DFT results

Within r2SCAN, Ni6SiSb in P4/mmm is found to have a net magnetic moment of 0.00 μB per atom.
Within vdW-DF3-opt2, KCdI3 in R3c is found to have a net magnetic moment of 0.00 μB per atom.
Within r2SCAN, Na6BiTeF in Cmcm is found to have a net magnetic moment of 0.00 μB per atom.
Within r2SCAN+D4, Si2CN2H2 in Aea2 is found to have a net magnetic moment of 0.00 μB per atom.
Within r2SCAN+rVV10, ScSiTe3 in R-3 is found to have a net magnetic moment of 0.00 μB per atom.
Within r2SCAN+rVV10, BaTlP in P63/mmc is found to have a net magnetic moment of 0.00 μB per atom.
pyrochlore Hg2Ta2O7 was studied in r2SCAN+rVV10, where its net magnetic moment equals 0.00 μB per atom.
AsTeCl in C2/m was studied in rev-vdW-DF2, where its net magnetic moment equals 0.00 μB per atom.
Within r2SCAN, LiThCuAs2 in P3m1 is found to have a net magnetic moment of 0.00 μB per atom.
Na2PdH2 in I4/mmm was studied in r2SCAN, where its net magnetic moment equals 0.00 μB per atom.
Within r2SCAN+rVV10, Si7AsH7 in Pm is found to have a net magnetic moment of 0.00 μB per atom.
Within r2SCAN, ordered Hf0.75Zr0.25OSe in R3 is found to have a net magnetic moment of 0.00 μB per atom.
Within r2SCAN, Pr4Sc3Rh5O18 in P21 (remark: 4f moments left out) is found to have a net magnetic moment of 0.00 μB per atom.
TiInSnB in P-3m1 was studied in r2SCAN, where its net magnetic moment equals 0.00 μB per atom.
Within r2SCAN+rVV10, Na2BaSnS4 in I-42m is found to have a net magnetic moment of 0.00 μB per atom.
Within r2SCAN+rVV10, GeBrF in Pna21 is found to have a net magnetic moment of 0.00 μB per atom.
glaserite-type Tl2MoO4 in P-3m1 was studied in r2SCAN, where its net magnetic moment equals 0.00 μB per atom.
Within r2SCAN, CsScO2 in P63/mmc is found to have a net magnetic moment of 0.00 μB per atom.
Within r2SCAN, Li2O2 in Cmce is found to have a net magnetic moment of 0.00 μB per atom.
K2Ir4BP3 in P4mm was studied in r2SCAN, where its net magnetic moment equals 0.06 μB per atom.
CaTaVO6 in Cm was studied in r2SCAN+rVV10, where its net magnetic moment equals 0.00 μB per atom.
Within r2SCAN, Ca2AuAs in Fm-3m is found to have a net magnetic moment of 0.00 μB per atom.
Hg4TaCl6 in C2/m was studied in r2SCAN+rVV10, where its net magnetic moment equals 0.00 μB per atom.
Within r2SCAN, Ba5Sn3 in I4/mcm is found to have a net magnetic moment of 0.00 μB per atom.
Within r2SCAN, CaAl3Ge in I4mm is found to have a net magnetic moment of 0.00 μB per atom.
Li6Cu4P5 in I-4 was studied in PBEsol, where its net magnetic moment equals 0.00 μB per atom.
Within r2SCAN, Mg4Zn3 in P6/mmm is found to have a net magnetic moment of 0.00 μB per atom.
Li12Zn3Al3Sn2 in R3m was studied in r2SCAN, where its net magnetic moment equals 0.00 μB per atom.
Within PBEsol, V2SnC MAX phase is found to have a net magnetic moment of 0.00 μB per atom.
YHTe in P-6m2 was studied in r2SCAN+rVV10, where its net magnetic moment equals 0.00 μB per atom.
Within r2SCAN+rVV10, BaSrNI in P2/m is found to have a net magnetic moment of 0.00 μB per atom.
Na3Pt2H9 in P-3m1 was studied in r2SCAN, where its net magnetic moment equals 0.00 μB per atom.